* perovskite (SrZrO3)_8 cell with La occupying 2 of the Sr positions and 1 more left vacant, lowest-energy ordering sampled, stress-free Pm structure, pseudocubic axes labeled so that a ≤ b ≤ c: DFT (LDA) (remark: not checked against measurements; includes local shifts around the defects) mean Zr polar displacement along the a axis 0.013 Å, mean polar off-centring of zirconium along the b axis 0.000 Å, average Zr polar off-centering along c 0.015 Å
* amorphous In-Ga-Zn oxide (In:Ga:Zn = 2:1:2), Zn atom (with a share of the trapped electrons; neighbours O at 1.89, 2.04 and 2.07 Å; nearest metal In at 2.56 Å; 2.62 Å from the defect) at interstitial H (charge -1; as a hydroxyl; nearest metals Zn at 2.6 Å, Zn at 2.7 Å, In at 2.7 Å, Ga at 3.0 Å and Zn at 3.2 Å): HSE06 ΔSCF on r2SCAN geometries (remark: not checked against measurements; a learned potential made the glass; it may ionize in a larger cell; metals trap two of the electrons, and in HSE06 such forms are almost never as stable as charge +1; includes a lasting rearrangement of the glass; without the cell's charged background, about 0.2 eV higher per unit of positive charge) Zn 2p XPS binding energy shift vs. the mean over Zn atoms in the defect-free film 0.00 eV
* 4H-SiC, scandium-beryllium pair (Sc_Si–Be_Si), energetically preferred configuration in each charge state: hybrid DFT (HSE06) (remark: it may have changed its form; not checked against measurements) thermodynamic transition level ε(0/-1) relative to the valence band maximum under -2% biaxial strain in the (001) plane 0.234 eV, thermodynamic transition level ε(0/-1) relative to the valence band maximum under +2% biaxial strain in the (001) plane 0.615 eV
* protonolysis reaction GaF3 + (CH3)2NNH2 → Ga(CH3N(CH3)NH)F2 + HF in the gas phase: collision-limit rate theory on r2SCAN-D4//ωB97X-D3(BJ) (remark: the same calculation in ωB97M-V missed its lab check on rates; no saddle was found, and the real rate may be far lower; the pair may be trapped as a complex) log10 of an upper limit on the rate constant (cm³ molecule⁻¹ s⁻¹) at 100 °C in the high-pressure limit -14.4, log10 of an upper limit on the rate constant (cm³ molecule⁻¹ s⁻¹) at 200 °C in the high-pressure limit -13.6, log10 of an upper limit on the rate constant (cm³ molecule⁻¹ s⁻¹) at 300 °C in the high-pressure limit -13.0, log10 of an upper limit on the rate constant (cm³ molecule⁻¹ s⁻¹) at 400 °C in the high-pressure limit -12.6
* (OH + H)/AlN(10-10) (1 OH per top Al site, 1 H per top N site), etch step *Al + *NH2 + HCl(g) → *Al-Cl + NH3(g) (HCl turning NH2 into NH3; once the site has reacted with 1 HCl), computational cell spanning 0.93 nm² in the surface plane: HSE06-D3(BJ)//r2SCAN+rVV10 (remark: not checked against measurements; a barrierless path may exist; includes the relief of any strain from the step before; the path doesn't form the gaseous product; the surface is metastable, as it has a lower form) Ea (from the adsorbed state) 3.07 eV, transition state energy ETS referenced to the free reactants 2.58 eV
* amorphous Ga-Zn oxide (Ga:Zn = 1:5), O atom (bonded to 2 Ga and 1 Zn; 2.43 Å from the defect) at interstitial H (charge -1; as a hydroxyl; nearest metals Ga at 2.4 Å, Zn at 2.4 Å, Zn at 2.8 Å, Zn at 3.0 Å and Zn at 3.1 Å): LAK on r2SCAN geometries (remark: such values missed their lab check; a learned potential made the glass; metals trap two of the electrons, and in HSE06 such forms are almost never as stable as charge +1; includes a lasting rearrangement of the glass) ¹⁷O C_Q 4.88 MHz
* Ge-O bond breaking by H3PO4(aq) in GeO2 modeled as a Ge(OGeH3)2(OH)-OGeH3 cluster, microsolvated by 3 extra waters, 1 mol/L etchant, associative route: r2SCAN-D4/SMD//B3LYP-D4 (remark: this method missed its lab check) Gibbs free energy of the product complex relative to the separated reactants at 25 °C 9.6 kJ/mol
* reaction Ni(iPr-dad)2(g) + 12 H2O2(g) → Ni(s) + 12 CO2(g) + 4 HCN(g) + 26 H2(g), iPr-dad: 1,4-diisopropyl-1,4-diazabutadiene: r2SCAN+rVV10//rev-vdW-DF2 (remark: this method missed its lab check, putting depositions too far uphill) reaction energy from total electronic energies -19.21 eV, free energy of reaction, ΔGr, at 200 °C and a partial pressure of 1 bar for each gas -42.16 eV, free energy of reaction, ΔGr, at 300 °C and a partial pressure of 1 bar for each gas -45.81 eV, free energy of reaction, ΔGr, at 400 °C and a partial pressure of 1 bar for each gas -49.50 eV
* NbB2 (P6/mmm), silver interstitial (Ag_i): DFT (r2SCAN) (remark: not checked against measurements; the ideal crystal is unstable in this method; it pushes an atom of B off its site) solution energy of Ag relative to bulk Ag 9.47 eV
* monoclinic ZrO2 (P21/c), Cl on O's site next to N on O's site, charge -1, spin 1/2, on the O site with 4 Zr at a mean 2.21 Å and the O site with 3 Zr at a mean 2.09 Å, about C1 symmetry, nucleus: O with 4 Zr at 2.10 to 2.31 Å, 2.1 Å from the atom with the most spin: DD-PBE0 on HSE06 geometries ¹⁷O Fermi contact term 1.56 MHz, ¹⁷O dipolar hyperfine coupling T (A∥ = a_iso + 2T) -6.58 MHz, oxygen-17 quadrupole coupling constant (QCC) -0.42 MHz, net spin within the atom's Voronoi cell 0.071 electrons
* reaction Rh(EtCp)(cod)* → Rh(cyclo[CCH2CH2CHCHCH2CH2CH])(EtCp)* + H* on Rh(100), cod: 1,5-cyclooctadiene: rev-vdW-DF2 (remark: this method puts whole depositions too far uphill; an adsorbed state has a lower form, perhaps behind a barrier; an adsorbate's ring lies on the surface, and has nearly left its metal) reaction energy at infinite separation of the adsorbed species -2.15 eV
* Co (Fm-3m), interstitial Ar, ferromagnetic, most stable site, Ar taken from Ar gas: PBEsol on rescaled RPBE geometries (remark: not checked against measurements; the small cell strains the interstitial, raising its energy) solution energy without ZPE correction 10.69 eV, E_sol incl. RPBE ZPE 10.75 eV
* the reaction MoH2Cp2* + O* → MoH2(cyclo[CCHCHCHCH])(Cp)* + OH* on Mo(110): rev-vdW-DF2 ΔZPE‡ (forward) -0.08 eV
* reaction Ni(Me-amd)2* + H* → Ni(Me-amd)* + HMe-amd* on Al-terminated Ni2Al3(10-11), HMe-amd: N,N'-dimethylacetamidine, Me-amd: N,N'-dimethylacetamidinate: harmonic transition-state theory on RPBE//rev-vdW-DF2 (remark: the saddle is only one stage's, and another may be higher; a lower path, on which other bonds change too, may exist; the barrier may be far too high, as the path may not begin at the reactant's lowest pose; DFT didn't follow the whole path) log10 of the forward rate coefficient in s⁻¹ per surface site at 200 °C, for unit coverages of the reactants -5.9, log10 of the forward rate coefficient in s⁻¹ per surface site at 300 °C, for unit coverages of the reactants -2.7, log10 of the forward rate coefficient in s⁻¹ per surface site at 400 °C, for unit coverages of the reactants -0.5, log10 of the reverse rate coefficient in s⁻¹ per surface site at 300 °C, for unit coverages of the reacting species -6.2
* hydroxylated (0001) surface of α-Al2O3 with a bridging OH density of 15.3 nm⁻², C atom (in C2CoO2; bonded to O and Co; one of 2 alike) of the adsorbed product of the step O-H* + CoCp(CO)2 → O-Co(CO)2* + CpH, 0.73 nm⁻² coverage: r2SCAN ΔSCF on r2SCAN+rVV10 geometries (remark: its lab check passed, but had no case like this; the product may have lower forms; less sure, as electrons probably drifted into a level that the hole pulls down) C 1s core ionization energy (relative to the vacuum level of the surface with no adsorbate, calibrated using one experimental peak) 291.38 eV
* amorphous SiO2 with a surface OH density of 4.1 nm⁻², band of the O-H stretch of hydrogen-bonded OH bonded to Si (the lower in wavenumber of 2 such; one mode per cell) at the reacting site before the step O-H* + O-Si(nPr)Cl2* → (O)2Si(nPr)Cl* + HCl (earlier: Si(nPr)Cl3 binds at O-H and loses Cl as HCl), cell covering 1.5 square nanometres: rev-vdW-DF2 (remark: such values missed their lab check in r2SCAN+rVV10; one small patch, and a learned potential made the glass) wave number (harmonic) 3332 1/cm
* o-HfO2 (Pca2_1), yttrium-silicon pair (Y_Hf–Si_Hf), q = 0, S = 1/2, approximately C1 symmetry: PBEsol on HSE06 geometries (remark: a lower, rearranged state exists; the electron may be partly the host's own) total spin population on the Hf atoms -0.02 electrons, total spin population on the O atoms 1.02 electrons, total spin population on the Si atoms 0.00 electrons, total spin population on the Y atoms 0.00 electrons
* the reaction SiH2Cl2* → SiH2Cl* + Cl* on Si-terminated C54-TiSi2(111) precovered with 5.9 I per nm², 1.36 nm² cell: optB88-vdW//rev-vdW-DF2 (remark: not checked against measurements; the surface itself rearranges; the layer rearranges into a lower form than its reference; the layer has a lower arrangement that the search missed) reaction energy at infinite separation of the adsorbed species 0.28 eV
* ordered AlSb0.75As0.25 (P-43m), selenium substitutional on arsenic (Se_As), ordered alloy: DD-RSH-CAM (remark: a further charge may be stable; this method missed its lab check) most positive stable charge 1 e, minimum stable charge q_min 0.00 e
* isolated graphene monolayer, one impact of a neutral 50 eV Ar atom, 0° off-normal, 0 K slab, initial line of flight 0.76 and 0.86 Å from two C atoms of the top layer, depth z positive into the slab from the outermost host atom: r2SCAN molecular dynamics (remark: one trajectory, not a mean) distance from the impinging particle to its closest neighbor after 29.4 fs of simulation time 1.94 Å, distance from the impinging particle to its closest neighbor after 43.2 fs of simulation time 2.28 Å, distance from the impinging particle to its closest neighbor after 73.1 fs of simulation time 2.44 Å, distance from the impinging particle to its closest neighbor after 101.5 fs of simulation time 1.70 Å, distance from the impinging particle to its closest neighbor after 133.1 fs of simulation time 3.12 Å, distance from the impinging particle to its closest neighbor after 153.3 fs of simulation time 3.75 Å
* the gas-phase ligand exchange Ti(CH3)2Cp2 + AlH3 → TiH(CH3)2Cp + AlH2Cp: ωB97X-D3(BJ) molar reaction entropy ΔrS at T = 298 K and p = 1 bar 76.7 J/(mol K), zero-point vibrational energy contribution to the heat of reaction -11.0 kJ/mol
* the reaction SiF2CH3* → SiFCH3* + F* on Si-terminated Mo5Si3(110): optB88-vdW//rev-vdW-DF2 (remark: the same calculation in rev-vdW-DF2 missed its lab check) reaction barrier measured from the adsorbed reactant 0.53 eV
* amorphous In-Ga oxide (In:Ga = 1:5), In atom (bonded to 6 O; 3.24 Å from the defect) at an O vacancy holding two H (charge +2; as one H on metal and a hydroxyl; the missing O was bonded to 3 Ga; nearest metals Ga at 1.8 Å, Ga at 2.1 Å, Ga at 2.1 Å, Ga at 3.1 Å and Ga at 3.6 Å): LAK on r2SCAN geometries (remark: such values missed their lab check, which had only other elements; a learned potential made the glass) ¹¹⁵In NMR quadrupolar coupling parameter C_Q -313 MHz
* Si2N2O, Si primary knock-on atom (PKA), in sinoite (c < b < a), an atom bonded to 3 N and 1 O in a 200-atom cell at 0 K, recoiling along [0.15 0.22 -1], 48° off-bond, 0.8 Å from the N atom 3.1 Å ahead, one 61.6 eV recoil event: r2SCAN molecular dynamics E_pot(t = 413.06 fs) − E_pot(perfect crystal) 21.95 eV, E_pot(t = 620.26 fs) − E_pot(perfect crystal) 13.17 eV
* gas-phase reaction Ru(C2H5)Cp(CO)2 + Si(NH2)(OSiH3)3 → Ru(NHSi(OSiH3)3)Cp(CO)2 + C2H6, second reactant: a molecular model of an amino group on oxide; surface modeled: silicon oxynitride: ωB97X-D3(BJ) d(Ru–N) of the new bond in the first product 2.08 Å, Mayer bond order (MBO) of the newly formed Ru–N bond in the first product 0.70, Hirshfeld charge of Ru in the first product 0.39 e, length of the newly formed H–C bond in the second product 1.10 Å, Mayer bond order of the new H-C bond in the second product 0.98
* NH2NH adsorbed on Ru(0001) precovered with 1.3 hfac per nm², 1.59 nm² cell, hfac: hexafluoroacetylacetonate: r2SCAN+rVV10//rev-vdW-DF2 (remark: the same calculation in rev-vdW-DF2 missed its lab check on clean surfaces) formation energy referenced to gas-phase NH3 and H2 -0.36 eV
* (100) face of silicon, 2×1 reconstructed and covered with one hydrogen per dimer atom, after 1.7 hydrogen atoms per square nanometer are swapped for iodine, recoil ejection of SiI from the surface, kick along the outward normal to the group SiI as a whole, which has 3 Si-Si bonds to the surface and whose Si lies 2.28 Å below the highest atom, 1.18 nm² cell at 0 K, one trajectory after a recoil of 31.24 eV, the departing fragment being the kicked atoms with any ligands that hung on them, less any that have broken away: r2SCAN molecular dynamics m_sph of the departing fragment at t = 62.64 fs 0.00 μB, m_sph of the departing fragment at t = 72.18 fs 0.00 μB
* HfO2/SiO2 gate stack on Si0.5Ge0.5(001) biaxially strained to Si, Si dangling bond (backed by one Ge, one O and one Si) with added F (charge 0; 0.2 Å into the amorphous SiO2 from the Si0.5Ge0.5/SiO2 interface at the channel's lower face; nearest its centre are F at 0.8 Å, Si at 0.8 Å and O at 2.0 Å) in a stack: PBEsol on HSE06 geometries (remark: atoms' shifts narrowly missed their lab check; one small model of the interface; the alloy is an ordered stand-in) defect-induced Si 2p core-level binding-energy shift without final-state effects, for an individual atom 0.8 Å from the defect centre 0.62 eV, defect-induced O 1s core-level binding-energy shift without final-state effects, for an individual atom 2.0 Å from the defect centre 0.10 eV, defect-induced Si 2p core-level binding-energy shift without final-state effects, for an individual atom 2.7 Å from the defect centre 0.02 eV, defect-induced Ge 2p core-level binding-energy shift without final-state effects, for an individual atom 2.8 Å from the defect centre 0.02 eV, defect-induced Si 2p core-level binding-energy shift without final-state effects, for an individual atom 3.6 Å from the defect centre 0.05 eV, defect-induced O 1s core-level binding-energy shift without final-state effects, for an individual atom 3.7 Å from the defect centre -0.07 eV
* ordered Hf0.5Zr0.5O2 (Pc), gallium-fluorine pair (Ga_Hf–F_O), polar orthorhombic phase, Hf and Zr in alternate (001) planes, charge +1, spin 1/2, on the O site with 2 Hf and 1 Zr at a mean 2.11 Å, about C1 symmetry, nucleus: O with 1 Hf at 2.05 Å and 2 Zr at 2.05 to 2.17 Å, 2.76 Å from the atom with the most spin: DD-PBE0 on HSE06 geometries (remark: a lower, rearranged state exists) ¹⁷O Fermi contact term -7.31 MHz, ¹⁷O dipolar hyperfine coupling T (A∥ = a_iso + 2T) -6.09 MHz, oxygen-17 quadrupole coupling constant (QCC) -1.45 MHz, net spin within the atom's Voronoi cell 0.033 electrons
* tetragonal MoSi2(110) ∥ Ru(0001) coincidence interface with C on an Si site, areal solute density 1/1.24 nm⁻², commensurate 7:19 surface cells, θ = 4.2°, ε(Ru) = 1.6%, 1.3%: DFT (r2SCAN) (remark: not checked against measurements; an idealized interface, with no sites tried inside the Ru; the conductor would break within itself first) E_seg^FS from substitutional bulk MoSi2 to the Ru fracture surface (negative = favorable) -2.85 eV
* 1L CuSbP2Se6 (CuInP2S6 prototype), antipolar phase with polarization reversed in every other row of cells, on the polar lattice: DFT-PBEsol (remark: not checked against measurements) total energy minus that of the polar form -102.30 meV per 10-atom cell
* Cl transfer to the surface (SiH3Cl* → SiH3* + Cl*) on the Si-terminated (112) slab of tetragonal WSi2 with a preadsorbed F layer of 16.9 atoms nm⁻², 1.24 nm² of surface per periodic cell: RPBE//rev-vdW-DF2 (remark: the layer has a lower arrangement that the search missed; the surface itself rearranges; the layer rearranges into a higher form than its reference, and a lower one may exist; may include a further rebuilding of the surface) transition-state level on the energy profile, with the gas-phase reactant as zero 5.33 eV